{"formula": "vanadium(IV) oxide(B)", "sg": "C2/m", "case": "(001) surface", "experimental value": "VO2 (P21/c): work function 4.81 eV", "xc": "r2SCAN+U+rVV10", "electron work function [eV]": 6.2}
{"formula": "(11-20)-oriented Al2CoFe4 surface", "sg": "R-3m", "xc": "r2SCAN", "remark": "on (11−20), nearest to Co and Fe", "NH3 dissociated-state energy with the fragments next to each other (r2SCAN meta-GGA) [eV]": -1.09}